Computed values

DFT-r2SCAN gives vanadium (V, which isn't a vacancy) on Ta's site in ferroelectric LiTaO3 in R3c a shortest V–O bond length, q = -1 of 1.77 Å, an off-center displacement of V (charge state -1) of 0.06 Å, a shortest V–O bond length, q = -2 of 1.94 Å, an off-center displacement of V (charge state -2) of 0.04 Å, a shortest V–O bond length, q = -3 of 2.03 Å and an off-center displacement of V (charge state -3) of 0.09 Å. DFT-r2SCAN gives vanadium substituting for lithium in ferroelectric LiNbO3 in R3c (remark: this charge state isn't settled) a shortest V–O bond length, q = +1 of 2.03 Å, an off-center displacement of V (charge state +1) of 0.17 Å, a shortest V–O bond length, q = -2 of 2.02 Å and an off-center displacement of V (charge state -2) of 0.36 Å. DFT-r2SCAN gives vanadium substituting for aluminum in YAG (Y3Al5O12) in Ia-3d (on the 16a site with 6 O neighbours at a mean 1.92 Å) a shortest V–O bond length, q = 0 of 2.01 Å, an off-center displacement of V (charge state 0) of 0.00 Å, a shortest V–O bond length, q = -1 of 2.11 Å and an off-center displacement of V (charge state -1) of 0.00 Å.